Computed values

We ran r²SCAN+rVV10 on an F atom (bonded to Si of the surface) of reacted WF6 (split into F5W (on O) and F (on Si)) on amorphous SiO2 with 4.1 OH per nm² (coverage 0.69 per nm²) (remark: one small patch, and a learned potential made the glass; the surface is metastable, as it has a lower form; other products may be lower) and found that its F(adsorbate)-Si(surface) bond distance is 1.59 Å and its height relative to the topmost heavy atom of the surface before adsorption is -2.4 Å.
When the fluorine–platinum complex (F_i–Pt_Si) in Si (q = +1, point group Cs, approximately C_3v) is calculated with PBEsol at r²SCAN's lattice (remark: further local modes may be missing), the d(F–Si) at the defect (64-atom host supercell, 1 k-point) is 1.641 Å.
When an F atom (bonded to Si of the surface) of reacted hexafluorobutadiene (split into C4F5 (on Ni and Si) and F (on Si)) on bare NiSi(010), in the setting Pnma, whose b is the shortest axis (coverage 0.89 per nm²) is calculated with r²SCAN+rVV10 (remark: the thin slab distorts; the surface is metastable, as it has a lower form; other products may be lower), the F(adsorbate)-Si(surface) bond distance is 1.61 Å and the height relative to the topmost heavy atom of the surface before adsorption is 1.5 Å.
When an F atom (in F3Si; bonded to Si, and to Al of the surface) of reacted SiF4 (split into F3Si (on Al and N) and F (on Al)) on clean AlN(10-10) surface (adsorbed at an areal density of 1.08/nm²) is calculated with r²SCAN+rVV10 (remark: other products may be lower), the F–Si bond length is 1.71 Å, the F(adsorbate)-Al(surface) bond distance is 1.91 Å and the height relative to the topmost heavy atom of the surface before adsorption is 1.6 Å.